DFT results

Q: What does r²SCAN+rVV10 give for a free-standing α-PbO2-type (Pbcn) GeO2(110) slab with 4 cation layers (indexed on a 4.3 × 5.3 × 4.8 Å cell, with 3 H2O taken up on each face per 33 Å² cell) (remark: not checked against measurements)?
A: The diagonal component of the surface stress tensor along the 4.77 Å cell edge (tension positive) is -1.60 N/m, the surface stress τ transverse to the 4.77 Å unit-cell edge (τ > 0 tensile) is -0.19 N/m and the surface shear stress magnitude along the 4.77 Å cell vector is 0.00 N/m.